Calculated properties

Q: What does HSE06 give for a (11-20)-oriented surface of LaRuCo2 in R3m (6.2 Å thick film)?
A: The electronic density of states near the Fermi level (within about 0.2 eV) is 0.353 states/eV per atom, the spin polarization near E_F is -10.65 % and the largest atomic spin magnetic moment is 2.265 μB.